Computed values

Within PBEsol on r2SCAN+rVV10 geometries, a t-ZrO2 (101) slab in vacuum (P42/nmc, 5 cation layers) (indexed on a 3.6 × 3.6 × 5.2 Å cell, with 4 × (O added as a peroxide) on each face per 45 Å² cell) (remark: not checked against measurements; it may have no barrier to the lower form; only metastable) is found to have a surface energy γ (mean of both faces, relative to the crystal and free O2 at 0 K) of 1.72 J m⁻², an energy with respect to the bulk monoclinic (P21/c) phase and isolated O2 at 0 K of 567.5 meV per cation, a chemisorption energy per O from O2 as a peroxo species on the bare film (negative when favoured) of 0.377 eV and a magnitude of the vacuum-level step across the film of 0.13 eV.
Within DD-PBE0 on HSE06 geometries, the germanium–potassium complex (Ge_Si–K_i) in low quartz (SiO2) (charge 0, spin 1/2, about C1 symmetry, nucleus: O with 1 Si at 1.59 Å, 1 Ge at 1.90 Å and 1 K at 2.56 Å, 1.9 Å from the atom with the most spin) (remark: this charge is never the stable one) is found to have an isotropic part of the ¹⁷O hyperfine tensor of -158 MHz, a ¹⁷O dipolar hyperfine coupling T (A∥ = a_iso + 2T) of -25.9 MHz, a ¹⁷O quadrupole coupling constant of -4.43 MHz and a N↑ − N↓ in the atom's Voronoi cell of 0.164 electrons.
Within r2SCAN meta-GGA, a Zn atom (bonded to 3 O; to 4 O without the defect; 1.78 Å from the defect) at an O vacancy (charge 0; the missing O was bonded to 4 Zn; nearest metals Zn at 1.6 Å, Zn at 1.8 Å, Zn at 1.8 Å, Zn at 2.2 Å and Zn at 2.7 Å) in amorphous In-Zn oxide (In:Zn = 1:5) (remark: not checked against measurements; a learned potential made the glass; it may ionize in a larger cell; with the core hole its sign may differ) is found to have a Zn 1s binding energy shift in the initial-state approximation, relative to the Zn mean in the pristine film of 0.74 eV and an initial-state ΔBE(Zn 1s) vs. the same atom without the defect of 0.73 eV.
the elementary step Mo(C6H6)2* + * → Mo(C6H6)* + C6H6* on Mo(321) was studied in harmonic transition-state theory on r2SCAN+rVV10//rev-vdW-DF2 (remark: the same calculation in rev-vdW-DF2 missed its lab check on barriers; an adsorbate's ring lies on the surface, and has nearly left its metal; close to its periodic image, so may depend on the cell's size; the barrier may be too low, as DFT didn't follow the whole path; DFT didn't follow the whole path; an earlier saddle may be higher), where its log10 k_fwd (s⁻¹) at 200 °C equals 11.9, its log10 k_fwd (s⁻¹) at 300 °C equals 12.0, its log10 k_fwd (s⁻¹) at 400 °C equals 12.1 and its log10(k_rev/s⁻¹) at 300 °C, per site at unit coverages equals 5.2.
RuO4 on Ge(100)-(2×1) bearing an OH–H pair on every dimer in the same-side (non-alternating) arrangement along the row (coverage 0.78 per nm², reacted: RuO4H (with H from the surface, on Ge)) was studied in r2SCAN+rVV10 (remark: not checked against measurements; other products may be lower), where its reaction energy for chemisorption from the gas, with reaction at the surface (negative = exothermic) equals -3.63 eV.
Within r2SCAN meta-GGA, an O atom (bonded to 4 In; 3.07 Å from the defect) at an O vacancy (charge +2; the missing O was bonded to 4 In; nearest metals In at 2.1 Å, In at 2.1 Å, In at 2.6 Å, In at 3.0 Å and In at 3.5 Å) in amorphous In2O3 (a-In2O3) (remark: not checked against measurements; a learned potential made the glass; without the cell's charged background, about 0.2 eV higher per unit of positive charge; with the core hole its sign may differ) is found to have an O 1s binding energy shift in the initial-state approximation, relative to the O mean in the pristine film of -0.14 eV and an initial-state ΔBE(O 1s) vs. the same atom without the defect of 0.04 eV.
The band of the Si-Si stretch of SiH3 bonded to Si (mixed with the motion of the slab's own bonds; one mode per cell) at the reacting site after the step SiH3Cl(g) → SiH3* + Cl* (at the two atoms of one dimer (bare Si and bare Si)) on Si(001)-(2×1) slab with the remaining surface sites passivated by hydrogen (2.4 nm² cell) was studied in DFT (PBEsol) (remark: not checked against measurements; the product may have lower forms; rough, from few k-points), where its IR band intensity per simulation cell (sum over both field directions parallel to the surface) equals 3.2 km/mol.
extra O atom at an interstitial site near the amorphous HfO2/amorphous In2O3 interface (2.9 Å into the amorphous In2O3 from interface 2, bonded to 1 Hf + 2 In at charge +1, bonded to 4 In at charge -2) was studied in HSE06 hybrid DFT (remark: one site in one model; one charge is only metastable; the glass itself may hold the carrier; the defect moves or rebonds away from this site; its depth differs with its charge; this method missed its lab check), where its Et − Ev (0/-1), a-In2O3 equals 2.76 eV, its E_CBM(a-In2O3) − ε(0/-1) equals -0.72 eV, its Et − Ev (0/-1), a-HfO2 equals 2.78 eV and its E_CBM(a-HfO2) − ε(0/-1) equals 2.78 eV.
Within CCSD(T) with a fixed core hole on r2SCAN+rVV10 geometries, a B atom (bonded to 3 H) of gaseous borane (BH3) (isolated molecule) is found to have a XPS chemical shift of B 1s vs. B bonded to 3 Cl in BCl3(g) of -2.22 eV.
an N vacancy with added O near the interface of Si2N2O on Si(001) (0.2 Å into the Si from interface 1) was studied in HISS (remark: one site in one model; the same calculation in HSE06 missed its lab check), where its ε(+1/0) − E_VBM, Si equals 0.88 eV.
An O atom (bonded to 1 In and 2 Ga; 3.01 Å from the defect) at interstitial H (charge -1; as a hydroxyl; nearest metals Ga at 2.4 Å, In at 2.7 Å, In at 2.8 Å, Ga at 2.8 Å and In at 3.0 Å) in a-In-Ga-O (cation ratio In:Ga = 2:1) was studied in r2SCAN meta-GGA (remark: such values missed their lab check; a learned potential made the glass; it may ionize in a larger cell; metals trap two of the electrons, and in HSE06 such forms are almost never as stable as charge +1), where its ¹⁷O quadrupole coupling constant (C_Q) equals 5.13 MHz and its η (EFG) equals 0.48.
Al on Hf's site next to N on O's site in HfZrO4 (Pc) (polar orthorhombic phase, Hf and Zr in alternate (001) planes, charge +1, spin 1/2, on the O site with 2 Hf and 1 Zr at a mean 2.11 Å, about C1 symmetry, nucleus: Zr with 7 O at 2.04 to 2.30 Å, 3.08 Å from the atom with the most spin) was studied in HSE06 hybrid DFT (remark: the isotropic part is numerically unsure by about 3 MHz; the isotropic part lacks core polarization), where its ⁹¹Zr hyperfine interaction tensor eigenvalue closest to zero equals -15.8 MHz, its A(⁹¹Zr) principal value (middle in magnitude) equals -15.9 MHz and its ⁹¹Zr principal hyperfine coupling constant of largest magnitude equals -23.1 MHz.
Within dielectric-dependent range-separated hybrid r2SCAN, Hf on B's site in free-standing monolayer h-BN (remark: such values missed their lab check) is found to have an ε(+/0) − Ev of 3.06 eV and a (+1/0) charge transition level relative to the vacuum level of -4.79 eV.
Within LC-ωPBE-D3(BJ)/SMD//B3LYP-D4, the aqueous cleavage of the Si-O bond of Si(OH)2-O in the ring Si(OH)2O(Si(OH)2O)2 (a cluster model of strained SiO2) by water (helped by H3PO4) (3 further explicit waters, etchant at 1 mol/L, associative path) (remark: this method missed its lab check) is found to have a Gibbs free energy of the reactant complex relative to the separated reactants at 25 °C of 4.2 kJ/mol and a G(product complex) − G(separated reactants) at 25 °C of 22.7 kJ/mol.
Within r2SCAN meta-GGA, vacancy-compensated Al-doped Pca2₁ Hf0.5Zr0.5O2, Al on 6.25% of cation sites and vacancies on 1.56% of O sites ((001) film at +1% biaxial strain, one quasi-random Hf15Zr15Al2O63 cell, uniform polarization reversal with oxygen crossing the cation planes, through Pbcm) (remark: the same calculation in r2SCAN+rVV10 missed its lab check; real films switch at far lower fields) is found to have an intrinsic coercive field for forward switching, from the steepest slope of the energy path of 19.0 MV/cm and an intrinsic coercive field from max. dE/dP along the path, backward switching of 16.3 MV/cm.
Al on La's site next to Sr on La's site in hexagonal La2O3 (P-3m1) (charge 0, spin 1/2, about C1 symmetry, nucleus: Al with 4 O at 1.79 to 1.81 Å, part of the defect, 3.36 Å from the atom with the most spin) was studied in r2SCAN on HSE06 geometries (remark: a lower, rearranged state exists), where its quadrupole coupling constant CQ(²⁷Al) equals 6.09 MHz and its N↑ − N↓ in the atom's Voronoi cell equals -0.002 electrons.